First-principles data

compound	system	functional	remark	segregation energy relative to a substitutional site in bulk NiAl (negative = favorable segregation) [eV]
cobalt atom replacing aluminum at the Σ3 [1-10](111) symmetric tilt grain boundary in NiAl of CsCl type	solute at the Al site with the most free volume, 1 atom per 0.57 nm²	r2SCAN	not checked against measurements	0.16